Calculated properties

* MgAuIn (F-43m, cubic): r2SCAN mass per unit volume 8.31 g/cc, E_hull (compound itself excluded from the hull) -37 meV/atom, cohesive energy 2.97 eV per atom, Fermi-level density of states 0.38 per eV per atom